Simulation summary

According to DFT-PBEsol, CsGaCdBr6 in P312 has a volume of 36.6 Å³/atom.
At the hybrid DFT (HSE06) level, CdHgBeTe3 in Imm2 shows a volume of 30.6 Å³/atom.